First-principles data

1. (0 0 1)-oriented PdLaGe2 surface [Cmcm], film 8.8 angstroms in thickness: DFT (r2SCAN) mean nearest-neighbour (NN) spacing 2.665 Å, film thickness t from the outermost nuclear positions 6.804 Å, minimum nearest-neighbour distance 2.442 Å